SrBiO2(NO3) [Cm, monoclinic], n-type conduction / HSE06 with spin–orbit coupling / Seebeck coefficient (1e+18 cm⁻³ doping, 600 K) -688 μV/K / Seebeck coefficient (1e+19 cm⁻³ doping, 600 K) -489 μV/K / Seebeck coefficient (1e+20 cm⁻³ doping, 600 K) -294 μV/K / Seebeck coefficient (1e+21 cm⁻³ doping, 600 K) -120 μV/K
Na2B2O4(OH)4·6H2O [P-1], electrons / HSE06 with spin–orbit coupling / Seebeck coefficient (1e+18 cm⁻³ doping, 600 K) -678 μV/K / Seebeck coefficient (1e+19 cm⁻³ doping, 600 K) -480 μV/K / Seebeck coefficient (1e+20 cm⁻³ doping, 600 K) -284 μV/K / Seebeck coefficient (1e+21 cm⁻³ doping, 600 K) -106 μV/K
CaAlO(BO3) [Ccc2, orthorhombic], n-type conduction / r²SCAN with spin–orbit coupling / Seebeck coefficient (1e+18 cm⁻³ doping, 600 K) -502 μV/K / Seebeck coefficient (1e+19 cm⁻³ doping, 600 K) -306 μV/K / Seebeck coefficient (1e+20 cm⁻³ doping, 600 K) -130 μV/K
YHfSbO6 [P-31c, trigonal], p-type transport / HSE06 with spin–orbit coupling (remark: The holes are so heavy that they may hop rather than move in bands, which the calculation assumes) / Seebeck coefficient (1e+18 cm⁻³ doping, 600 K) 865 μV/K / Seebeck coefficient (1e+19 cm⁻³ doping, 600 K) 666 μV/K / Seebeck coefficient (1e+20 cm⁻³ doping, 600 K) 468 μV/K / Seebeck coefficient (1e+21 cm⁻³ doping, 600 K) 269 μV/K
Nb2MoO8 [P1, triclinic], p-type transport / HSE06 with spin–orbit coupling / Seebeck coefficient (1e+18 cm⁻³ doping, 600 K) 739 μV/K / Seebeck coefficient (1e+19 cm⁻³ doping, 600 K) 541 μV/K / Seebeck coefficient (1e+20 cm⁻³ doping, 600 K) 344 μV/K / Seebeck coefficient (1e+21 cm⁻³ doping, 600 K) 157 μV/K
In2O(AsO4) [P-1, triclinic], p-type transport / r²SCAN with spin–orbit coupling / Seebeck coefficient (1e+18 cm⁻³ doping, 600 K) 772 μV/K / Seebeck coefficient (1e+19 cm⁻³ doping, 600 K) 574 μV/K / Seebeck coefficient (1e+20 cm⁻³ doping, 600 K) 376 μV/K / Seebeck coefficient (1e+21 cm⁻³ doping, 600 K) 181 μV/K
Y4Al4O11 [P1, triclinic], p-type transport / r²SCAN with spin–orbit coupling / Seebeck coefficient (1e+18 cm⁻³ doping, 600 K) 639 μV/K / Seebeck coefficient (1e+19 cm⁻³ doping, 600 K) 441 μV/K / Seebeck coefficient (1e+20 cm⁻³ doping, 600 K) 243 μV/K / Seebeck coefficient (1e+21 cm⁻³ doping, 600 K) 65 μV/K
SrMg2BiSb [P3m1, trigonal], p-type transport / r²SCAN with spin–orbit coupling (remark: The undoped crystal's own electrons and holes change the coefficient by 10 μV/K or more up to 10¹⁸ per cm³ at 900 K, and the second set's often at heavier doping and lower temperature too. Those values hang on the gap, and on giving electrons and holes the same relaxation time. r2SCAN usually makes a gap too narrow. HSE06 gives these bands a gap of 0.86 eV) / Seebeck coefficient (1e+18 cm⁻³ doping, 600 K) 481 μV/K / Seebeck coefficient (1e+19 cm⁻³ doping, 600 K) 293 μV/K / Seebeck coefficient (1e+20 cm⁻³ doping, 600 K) 136 μV/K
kesterite silver zinc tin sulfide, p-type transport / r²SCAN with spin–orbit coupling (remark: The undoped crystal's own electrons and holes change the coefficient by 10 μV/K or more up to 10¹⁸ per cm³ at 900 K, and the second set's often at heavier doping and lower temperature too. Those values hang on the gap, and on giving electrons and holes the same relaxation time. r2SCAN usually makes a gap too narrow. HSE06 gives these bands a gap of 1.63 eV) / Seebeck coefficient (1e+18 cm⁻³ doping, 600 K) 660 μV/K / Seebeck coefficient (1e+19 cm⁻³ doping, 600 K) 463 μV/K / Seebeck coefficient (1e+20 cm⁻³ doping, 600 K) 278 μV/K / Seebeck coefficient (1e+21 cm⁻³ doping, 600 K) 128 μV/K
YCu4In [F-43m, cubic], n-type conduction / r²SCAN with spin–orbit coupling (remark: The undoped crystal's own electrons and holes change the coefficient by 10 μV/K or more up to 10²⁰ per cm³ at 300 K, up to 10²⁰ at 600 K and up to 10²⁰ at 900 K, and the second set's often at heavier doping and lower temperature too. Those values, of which some even have their sign reversed, hang on the overlap, and on giving electrons and holes the same relaxation time. r2SCAN can close a real gap. HSE06 gives these bands no gap) / Seebeck coefficient (1e+18 cm⁻³ doping, 600 K) 8 μV/K / Seebeck coefficient (1e+19 cm⁻³ doping, 600 K) 4 μV/K / Seebeck coefficient (1e+20 cm⁻³ doping, 600 K) -34 μV/K / Seebeck coefficient (1e+21 cm⁻³ doping, 600 K) -60 μV/K
Ca3BiSb [Pmmn, orthorhombic], p-type transport / r²SCAN with spin–orbit coupling (remark: The undoped crystal's own electrons and holes change the coefficient by 10 μV/K or more up to 10¹⁸ per cm³ at 600 K and up to 10¹⁹ at 900 K, and the second set's often at heavier doping and lower temperature too. Those values hang on the gap, and on giving electrons and holes the same relaxation time. r2SCAN usually makes a gap too narrow. HSE06 gives these bands a gap of 0.82 eV) / Seebeck coefficient (1e+18 cm⁻³ doping, 600 K) 485 μV/K / Seebeck coefficient (1e+19 cm⁻³ doping, 600 K) 302 μV/K / Seebeck coefficient (1e+20 cm⁻³ doping, 600 K) 135 μV/K / Seebeck coefficient (1e+21 cm⁻³ doping, 600 K) 42 μV/K
SrMgB2O5 [P21/c, monoclinic], p-type transport / HSE06 with spin–orbit coupling (remark: The holes are so heavy that they may hop rather than move in bands, which the calculation assumes) / Seebeck coefficient (1e+18 cm⁻³ doping, 600 K) 774 μV/K / Seebeck coefficient (1e+19 cm⁻³ doping, 600 K) 575 μV/K / Seebeck coefficient (1e+20 cm⁻³ doping, 600 K) 377 μV/K / Seebeck coefficient (1e+21 cm⁻³ doping, 600 K) 183 μV/K
Li2Sn(OH)6 [P21/c], holes / HSE06 with spin–orbit coupling (remark: The holes are so heavy that they may hop rather than move in bands, which the calculation assumes) / Seebeck coefficient (1e+18 cm⁻³ doping, 600 K) 807 μV/K / Seebeck coefficient (1e+19 cm⁻³ doping, 600 K) 609 μV/K / Seebeck coefficient (1e+20 cm⁻³ doping, 600 K) 411 μV/K / Seebeck coefficient (1e+21 cm⁻³ doping, 600 K) 215 μV/K
LiCaGaF6 [P-31c], holes / HSE06 with spin–orbit coupling (remark: The holes are so heavy that they may hop rather than move in bands, which the calculation assumes) / Seebeck coefficient (1e+18 cm⁻³ doping, 600 K) 958 μV/K / Seebeck coefficient (1e+19 cm⁻³ doping, 600 K) 760 μV/K / Seebeck coefficient (1e+20 cm⁻³ doping, 600 K) 562 μV/K / Seebeck coefficient (1e+21 cm⁻³ doping, 600 K) 364 μV/K
calcium orthogermanate [Pnma, orthorhombic], n-type conduction / HSE06 with spin–orbit coupling / Seebeck coefficient (1e+18 cm⁻³ doping, 600 K) -483 μV/K / Seebeck coefficient (1e+19 cm⁻³ doping, 600 K) -288 μV/K / Seebeck coefficient (1e+20 cm⁻³ doping, 600 K) -118 μV/K
silver nitrite [Imm2, orthorhombic], n-type conduction / HSE06 with spin–orbit coupling / Seebeck coefficient (1e+18 cm⁻³ doping, 600 K) -735 μV/K / Seebeck coefficient (1e+19 cm⁻³ doping, 600 K) -536 μV/K / Seebeck coefficient (1e+20 cm⁻³ doping, 600 K) -340 μV/K / Seebeck coefficient (1e+21 cm⁻³ doping, 600 K) -152 μV/K